subsurface H interstitial in Ir(100), 1.7 H/nm², most stable site at depth ≤ 2.15 Å; RPBE on rescaled rev-vdW-DF2 geometries (remark: the same calculation in rev-vdW-DF2 missed its lab check on pure metals; the real surface reconstructs, unlike this one; reference state: not fully relaxed); energy relative to H on the surface 1.68 eV
clean TiN(100) surface, reaction MoCp2H2 → C10H11Mo* + H* (by C-H scission, with the H going to the surface's N; MoCp2H2 = bis(cyclopentadienyl)dihydridomolybdenum), 1.16 nm² supercell; optB88-vdW//r2SCAN+rVV10 (remark: r2SCAN+rVV10 missed its lab check on barriers; a higher saddle may lie on the way; crowded by its periodic images; the adsorbed molecule has a nearly broken bond); activation barrier (from the adsorbed state) 1.30 eV
AlSb (space group F-43m), N on Sb's site, neutral, 1e20 defects/cm³; PBEsol (partly with r2SCAN force constants) + T-matrix and Boltzmann transport (remark: the same calculation in r2SCAN missed its lab check); mean phonon-defect scattering rate from the mass change alone (0.5 THz) 0.061 ns⁻¹; mean phonon-defect scattering rate from the mass change alone (1 THz) 0.99 ns⁻¹; mean phonon-defect scattering rate from the mass change alone (1.5 THz) 7.9 ns⁻¹; mean phonon-defect scattering rate from the mass change alone (2 THz) 32 ns⁻¹; mean phonon-defect scattering rate from the mass change alone (3 THz) 130 ns⁻¹
gas-phase dissociative ionization e⁻ + NEtMe → C2H5 + NMe⁺ (rearranged) + 2 e⁻, parent molecule: ethylmethylaminyl radical; PBE0-D3(BJ)//ωB97X-D3(BJ) (remark: not checked against measurements); thermochemical threshold energy at 0 K 10.69 eV
a-InGaZnO4 (cooling rate 3 K/ps), O atom (bonded to 2 In and 2 Zn at 1.91 to 2.26 Å), undefected host, quenched structure no. 8; r2SCAN (remark: such values missed their lab check; a learned potential made the glass); quadrupole coupling C_Q of ¹⁷O -1.79 MHz; field-gradient asymmetry η 0.38
the reactant complex of the gas-phase ligand exchange TiCpCl3 + AlH3 → TiHCpCl2 + AlH2Cl, singlet; PW6B95-D3(BJ)//ωB97X-D3(BJ) (remark: not checked against measurements); enthalpy at 298 K relative to the separated reactants -53.3 kJ/mol
O2* dissociation to 2 O* on Cp/Ru(0001) at 1.3 Cp/nm², surface cell area 1.59 nm²; RPBE//rev-vdW-DF2 (remark: any barrier to entering the layer is left out); energy of the transition state relative to the gas-phase reactant -1.55 eV
H at the coincidence interface of Ru(0001) with N-terminated WC-type TaN(0001), one solute atom per 1.01 nm², matched at 16:13 surface cells, rotated by 13.9°, TaN strained by 2.2% and 2.2%; r2SCAN (remark: not checked against measurements; an idealized interface, with no sites tried inside the TaN); segregation energy from an interstitial site in bulk Ru (negative if bound) (most stable site) 0.03 eV
Ta2N (space group P-31m), Sn migration by the vacancy mechanism, on Ta's site, paired with a vacancy of Ta, rich limits set by the pure elements or spontaneous vacancies, ignoring other compounds; PBEsol on r2SCAN geometries (remark: the same calculation in r2SCAN missed its lab check; diffusion in real samples may be far faster); activation energy of diffusion with equilibrium vacancies (Ta-rich) 6.16 eV; activation energy of diffusion with equilibrium vacancies (N-rich) 4.57 eV
MgO (space group Fm-3m), in shear on (111) along [11-2], other stresses relaxed; r2SCAN (remark: past the first instability in r2SCAN); true shear stress (at 42% shear strain) 30.0 GPa; true shear stress (at 45.5% shear strain) 29.6 GPa; true shear stress (at 49% shear strain) 29.0 GPa
XeF2 adsorbate on clean α-quartz SiO2(0001), siloxane-terminated, undissociated, 0.70 molecules/nm²; r2SCAN+rVV10; deformation energy of the surface 0.01 eV; deformation energy of the adsorbate 0.00 eV; interaction energy of the deformed adsorbate and surface -0.35 eV; nonlocal dispersion term of the adsorption energy -0.19 eV; zero-point energy change on adsorption 0.01 eV; highest harmonic wavenumber of the adsorbate 537 cm-1
a free-standing (110) film of 6 cation layers cut from tetragonal (P42/nmc) HfO2, indexed on a 3.6 × 3.6 × 5.2 Å cell, bare, held to its symmetry; HSE06 on r2SCAN+rVV10 geometries (remark: this method missed its lab check; keeps its phase only while its symmetry is held; the k-mesh can miss a band edge); ionisation energy (from the bulk band edge, mean of both faces) 9.04 eV
reaction Ir(EtCp)(cod)(g) + Al(CH3CH(CH2)CH3)3(g) → IrAl(s) + cyclo[C(CCH2)CHCHCHCH](g) + 1/2 CH2CHCCH(g) + 6 CH3CCH(g) + 8 H2(g), cod: 1,5-cyclooctadiene; RPBE//rev-vdW-DF2 (remark: this method missed its lab check, putting depositions too far uphill); electronic reaction energy 15.03 eV; reaction free energy with each gas at 1 bar (200 °C) 2.82 eV; reaction free energy with each gas at 1 bar (300 °C) 0.75 eV; reaction free energy with each gas at 1 bar (400 °C) -1.34 eV
unsupported 8-cation-layer ZrO2 (100) slab cleaved from the tetragonal P42/nmc phase, Miller indices referred to a 3.6 × 3.6 × 5.2 Å cell, 3 H2O adsorbed per 37 Å² surface cell on each side; r2SCAN+rVV10 (remark: not checked against measurements); mean bond length of O bound to 3 cations (at the surface) 2.12 Å; mean Bader charge of O bound to 3 cations (at the surface) -1.32 e; mean bond length of OH bound to 1 cation (at the surface) 2.07 Å; mean Bader charge of OH bound to 1 cation (at the surface) -0.70 e; mean bond length of OH bound to 2 cations (at the surface) 2.25 Å; mean Bader charge of OH bound to 2 cations (at the surface) -0.71 e
gaseous SnCl3(OH), name: trichloro(hydroxo)tin; ωB97M-V//ωB97X-D3(BJ) (remark: not checked against measurements); vertical ionization energy 12.08 eV; adiabatic ionization energy 11.08 eV; vertical electron affinity 0.92 eV; adiabatic electron affinity 2.25 eV; anion vertical detachment energy 3.68 eV
otherwise H-terminated Si(001)-(2×1) with rebonded SB steps, reaction PH3(g) → PH2* + H* (dissociative adsorption) at two neighbouring rebonded atoms at a step's foot (bare Ge and bare Ge), 4.73 nm² surface cell; rev-vdW-DF2//r2SCAN+rVV10 (remark: r2SCAN+rVV10 missed its lab check on barriers); activation barrier (from the adsorbed state) 0.28 eV; transition-state energy (relative to the separated reactants) -0.72 eV; reverse barrier 1.13 eV
normal O site near the interface of an amorphous Al2O3 film on amorphous InGaZn4O7, 0.2 Å into the amorphous InGaZn4O7 from interface 2, total charge +1, reaction: O-H → H on another O, sought towards the channel's middle; HISS + transition-state theory with a kT/h prefactor (remark: one path at one site in one model; may include a change elsewhere in the stack; not checked against measurements); log10 of the zero-point-corrected forward rate per second (at 125 °C) 4.0; log10 of the zero-point-corrected forward rate per second (at 400 °C) 7.8; log10 of the zero-point-corrected reverse rate per second (at 125 °C) 8.3; log10 of the zero-point-corrected reverse rate per second (at 400 °C) 10.4
RhCl3 + HI → RhHCl3I (gas phase, oxidative addition); PW6B95-D3(BJ) on a saddle from the learned potential OrbMol-v2 (remark: not checked against measurements; DFT didn't confirm this saddle; a ground state's spin is unsure); transition-state electronic energy relative to the separated reactants (triplet path) -7.4 kJ/mol
clean rutile TiO2(110) surface, etch step Cl2(g) → Cl (on 1 O) + Cl (on 1 Ti) (Cl2 breaking its Cl-Cl bond), 1.15 nm² surface cell; r2SCAN+rVV10 (remark: sensitive to the slab's thickness); Cl-Cl distance at the transition state (a bond that the reaction breaks) 2.26 Å; lower bound on the transition state's imaginary frequency 132 cm-1
hexagonal CSi (space group P63mc, no. 186), fluorine on the carbon sublattice at the C core of a basal 30° Shockley partial, 4H polytype, Burgers vector 1/3⟨1-100⟩, line along ⟨11-20⟩, glide plane (0001), core structure: glide set, with its core atoms paired along the line, one defect per 12.3 Å of line; HSE06 on r2SCAN geometries (remark: the same calculation in r2SCAN missed its lab check in Si); binding energy to the dislocation (positive if they attract, charge +1) 3.37 eV; binding energy to the dislocation (positive if they attract, charge -1) 5.50 eV
bare Cu(111), reaction [C2F3O2]* + Hf(NMe2)4 → NMe2* + [C2F3O2]Hf(NMe2)3* (Hf(NMe2)4 = tetrakis(dimethylamido)hafnium) at a full inhibitor layer of CF3COOH (bound by CF3COOH → C2O2F3* + ½ H2; 6.1 per nm²), 1.48 nm² cell; rev-vdW-DF2//r2SCAN+rVV10 (remark: not checked against measurements; a lower path may exist; from a constrained structure, not a true saddle; the adsorbed precursor is ionized, so this holds only at about one per cell); activation barrier (from the adsorbed state) 5.40 eV
the aqueous cleavage of the Ge-O bond of Ge(OH)F2-OGe(OH)3 (a cluster model of GeO2) by acid hydrolysis with H3O⁺, 3 further explicit waters, etchant at 1 mol/L, associative path; PBE0-D3(BJ)/SMD//B3LYP-D4 (remark: this method missed its lab check; probably too high, as the hydronium must stay beside the bond); Gibbs energy of the reactant complex relative to the separated reactants (25 °C) 22.1 kJ/mol; Gibbs energy of the first transition state relative to the separated reactants (Ge-O forms, 25 °C) 41.0 kJ/mol; Gibbs energy of the first intermediate relative to the separated reactants (adduct, 25 °C) 18.9 kJ/mol; Gibbs energy of the second transition state relative to the separated reactants (Ge-O forms, 25 °C) 57.7 kJ/mol; Gibbs energy of the second intermediate relative to the separated reactants (adduct, 25 °C) 20.6 kJ/mol; Gibbs energy of the third intermediate relative to the separated reactants (adduct, 25 °C) 27.4 kJ/mol
alpha-Al2O3 (space group R-3c), vacancy of O next to interstitial H, charge 0, spin 1/2, about C1 symmetry, nucleus: Al with 1 H at 1.65 Å and 5 O at 1.85 to 2.00 Å, 3.43 Å from the atom with the most spin; PBEsol on HSE06 geometries (remark: this charge is never the stable one; the isotropic part lacks core polarization); isotropic ²⁷Al hyperfine coupling a 251 MHz; axial ²⁷Al hyperfine coupling b (A∥ = a + 2b) 10.9 MHz
indium gallium oxide (amorphous, 1 In per 1 Ga), In atom (bonded to 6 O at 2.10 to 2.38 Å), undefected host, quenched structure no. 3; r2SCAN (remark: such values missed their lab check, which had only other elements; a learned potential made the glass); quadrupole coupling C_Q of ¹¹⁵In -190 MHz; field-gradient asymmetry η 0.45